Calculated properties

r2SCAN predicts that a complex of Ba incorporated on the Hf sublattice and Sr incorporated on the Hf sublattice in monoclinic hafnium(IV) oxide (in its lowest form at each charge) (remark: the pair may not be bound; its two charges lie on unlike sites or axes; not checked against measurements) has an ε(2-/4-) − E$_{v}$ of 1.35 eV, a pressure coefficient of the (-2/-4) transition level relative to the valence band maximum of -27 meV/GPa and a shift per unit pressure of the (-2/-4) trap depth measured from the conduction band edge, E$_{C}$ − E$_{T}$ of 32 meV/GPa.

PBEsol predicts that anatase-type TiO$_{2}$ with 4 substitutional P and 1 vacancy, all on the Ti sublattice, per 12-formula-unit cell (lowest arrangement found, stress-free, space group P1, the ideal anatase cell's axes a ≤ b) (remark: the same calculation in PBEsol on the r2SCAN+rVV10 structure missed its lab check; the anatase cell is partly reconstructed) has a high-frequency dielectric constant along a of 4.79, a b-axis optical permittivity of 4.77 and a clamped-ion dielectric constant in the c direction of 4.54.